DFT results

amorphous InGaZnO4 (cooled at 270 K/ps), O atom (neighbours Ga at 1.86 Å (which has 4 O), Zn at 2.05 Å (5 O), Ga at 2.06 Å (3 O), In at 2.36 Å (5 O); 2.63 Å from the defect) at an O vacancy (charge 0; the missing O was bonded to 2 In, 1 Ga and 1 Zn; nearest metals Ga at 1.5 Å, Zn at 2.2 Å, In at 2.3 Å, In at 2.8 Å and Ga at 3.3 Å) by LAK with a full core hole on r2SCAN geometries (remark: such values missed their lab check; a learned potential made the glass) -> O K-edge XANES onset shift (same atom, with defect minus without) -0.05 eV, defect-induced shift of the same atom's O K-edge absorption centroid -0.30 eV
amorphous In-Zn-O with In:Zn = 1:1, In atom (neighbours O at 2.10, 2.11, 2.12, 2.15 and 2.17 Å; nearest metal Zn at 3.09 Å; 2.48 Å from the defect) at an O vacancy (charge +2; the missing O was bonded to 3 In and 1 Zn; nearest metals In at 2.0 Å, Zn at 2.2 Å, In at 2.4 Å, In at 2.5 Å and In at 3.5 Å) by HSE06 ΔSCF on r2SCAN geometries (remark: not checked against measurements; a learned potential made the glass; without the cell's charged background, about 0.2 eV higher per unit of positive charge) -> XPS chemical shift ΔE_b of the In 3d level relative to its mean in the defect-free film 0.51 eV
HfO2 [Pca21], N on O's site next to Y on Hf's site, charge 0, at a 3-fold site of O, C1 symmetry, local vibrational mode: the only one by r2SCAN (remark: may lie within the host's longitudinal optical band) -> proportion of the vibrational mode's kinetic energy localised on the nitrogen of the defect 0.58, fractional contribution to the kinetic energy of the mode from one oxygen atom located 1.55 Å from the defect nitrogen 0.25
the aqueous cleavage of the Si-O bond of Si(OH)F2-OH by HF2⁻, 3 further explicit waters, etchant at 1 mol/L, associative path by PBE0-D3(BJ)/SMD//B3LYP-D4 (remark: this method missed its lab check) -> Gibbs free energy of the reactant complex relative to the separated reactants at 25 °C -4.8 kJ mol⁻¹, relative Gibbs energy of intermediate 1 (adduct, 25 °C, separated reactants = 0) -3.2 kJ mol⁻¹, G_rel of the 2nd TS (2 H transfers, T = 25 °C, zero at isolated reactants) 17.7 kJ mol⁻¹, Gibbs free energy of the second intermediate (adduct) relative to the separated reactants at 25 °C 11.5 kJ mol⁻¹, Gibbs energy of the third reaction intermediate (adduct) minus the summed Gibbs energies of the individual reactants at 25 °C 11.7 kJ mol⁻¹
GaN(10-10) with NH2 on every surface Ga and H on every surface N, one per atom, reaction NH2* + H2S → SH* + NH3 (surface group's replacement), A = 0.99 nm² per surface cell by r2SCAN+rVV10 (remark: not checked against measurements; a higher saddle may lie on the way; the saddle covers only a later part of the step; the saddle covers only part of the step) -> reverse activation energy from the adsorbed products 1.27 eV
cerium-doped HfO2 in the polar Pca2_1 phase, Ce on 6.25% of cation sites, +1% biaxially strained (001) film, disorder represented by a single Hf30Ce2O64 SQS, concerted polarization flip along the tetragonal pathway by HSE06 on r2SCAN+rVV10 geometries (remark: the tetragonal structure is distorted) -> calculated bandgap energy (at the transition state) 4.1 eV
trinickel silicide [#221], vacancy-mediated migration of Ti, Ni-site species + V_Ni pair, chemical-potential range cut off by elemental precipitation or spontaneous vacancies, stability against other compounds not imposed by PBEsol on r2SCAN geometries (remark: the same calculation in r2SCAN missed its lab check; an upper bound; diffusion in real samples may be far faster) -> E_a for diffusion, equilibrium c_v, Ni-rich 2.66 eV, E_a for diffusion, equilibrium c_v, Si-rich 1.95 eV
4H-SiC [P63mc], Cl on C's site next to P on Si's site, 4H polytype, charge +1, Cs symmetry, atom: the defect's P, with 3 C and 3 Si as neighbours by r2SCAN -> single-atom spring constant k_max along the stiffest direction with all other atoms clamped 31.9 eV/Å², middle eigenvalue of the on-site force-constant matrix with all other atoms held fixed 31.5 eV/Å², minimum principal value of the onsite force-constant tensor Φ_ii (all other atoms clamped) 17.6 eV/Å²
otherwise H-covered Ge(001)-2×1, reaction SnH3* + H* → SnH2* + H2(g) (elimination from an adsorbed fragment; the group's H leaves with the other site's H) at the two atoms of one dimer (Ge-SnH3 and Ge-H), 2.56 nm² cell by r2SCAN+rVV10 (remark: the path's product lies well above the lowest) -> ΔE_ZPE of the reaction, with the products at infinite separation -0.14 eV
dissociation of adsorbed Si3H8 into adsorbed SiH3SiHSiH3 and H on the I-covered, Si-terminated Mo3Si(110) surface (5.9 I nm⁻²), in-plane cell area 1.35 nm² by RPBE//rev-vdW-DF2 (remark: an adsorbate has partly split; the layer rearranges into a higher form than its reference, and a lower one may exist) -> reverse activation energy relative to the separately adsorbed products 0.24 eV
amorphous In-Ga oxide (In:Ga = 2:1), O atom (bonded to 1 In and 2 Ga; 3.83 Å from the defect) at interstitial H (charge -1; as a hydroxyl; nearest metals Ga at 2.4 Å, In at 2.5 Å, In at 2.6 Å, In at 2.6 Å and In at 2.9 Å) by HSE06 on r2SCAN geometries (remark: such values missed their lab check; a learned potential made the glass; it may ionize in a larger cell; metals trap two of the electrons, and in HSE06 such forms are almost never as stable as charge +1) -> oxygen-17 quadrupolar coupling C_Q 5.05 MHz
Al(CH3)Cl–F bond-breaking step Al(CH3)ClF* → Al(CH3)Cl* + F* on Al-terminated D023-ZrAl3(110) by RPBE//rev-vdW-DF2 -> forward activation barrier from the adsorbed reactant 0.42 eV, TS energy vs. gas-phase reactant -0.84 eV
bare Al(111) substrate, ordered monolayer of the thiol C8H18S (R-SH → RS* + ½ H2, R = octyl), Γ = 4.84 molecules nm⁻², 1/cell by BEEF-vdW on rev-vdW-DF2 geometries (remark: this kind of calculation missed its lab check; such changes were mostly too negative; a thicker slab binds a little more weakly) -> work function difference (coated minus uncoated) -0.79 eV
β-trisilicon tetranitride, complex of a vacancy on the N sublattice and Al replacing Si (V_N–Al_Si), 3-coordinate N site, mean N–Si bond length 1.73 Å, spin-only moments 1 μB (charge +1) and 0 μB (charge 0) by HSE06 + one-dimensional multiphonon theory (remark: one charge is never the lowest (negative U); such values missed their lab check badly, and real capture can be far faster) -> direct multiphonon hole capture cross-section at 300 K, charge state 0 4.6e-18 cm², direct multiphonon hole capture cross-section at 150 K, charge state 0 9e-19 cm², direct multiphonon hole capture cross-section at 450 K, charge state 0 1.1e-17 cm², hole trapping coefficient at 300 K via direct multiphonon emission, trap charge state 0 prior to capture 5.3e-11 cm³/s, activation energy of the hole capture cross section near 300 K for charge state 0 0.06 eV
reaction Ru(acac)2(CO)2* + O* → Ru(CH3C(O)CHC(CH2)O)(acac)(CO)2* + OH* on Ru(10-11), acac: acetylacetonate by r2SCAN+rVV10//rev-vdW-DF2 (remark: the same calculation in rev-vdW-DF2 missed its lab check) -> activation energy relative to the separately adsorbed reactants 1.34 eV
amorphous Ga-Zn-O with Ga:Zn = 5:1, O atom (bonded to 3 Ga and 1 Zn; 3.96 Å from the defect) at an O vacancy holding one H (charge +1; as H on metal; the missing O was bonded to 3 Ga; nearest metals Ga at 1.9 Å, Ga at 2.0 Å, Ga at 2.3 Å, Ga at 3.4 Å and Ga at 3.4 Å) by r2SCAN (remark: such values missed their lab check; a learned potential made the glass) -> oxygen-17 quadrupolar coupling C_Q 4.18 MHz, electric field gradient asymmetry parameter 0.44